Crystal, Symmetry, System, Functional, Remark, Result
Cu, "Fm-3m, #225", "(111) cleavage with Te replacing Cu atoms at the fracture plane, 1 Te per 4 primitive in-plane unit cells (planar density 4.52 × 10¹⁴ cm⁻²), electrically neutral cell, fracture plane between layers initially 2.06 Å apart", r²SCAN+rVV10 on r²SCAN geometries, not checked against measurements, relaxed work of separation W_sep (both surfaces combined) 1.605 J/m2
the L12 Al3Sc(111) / about 10 Å of melt-quenched TiN / L12 Al3Sc(111) junction, -, "the lowest in energy of 3 small samples, listed from the bottom up, close-packed rows parallel, the two leads twinned", r2SCAN meta-GGA, this method missed its lab check; a learned potential made the glass; the film has reacted with the leads; the parted faces rebuild; it has moments that may be an artifact, "work of separation with relaxation, at the weakest rigid cut 2.27 J/m2"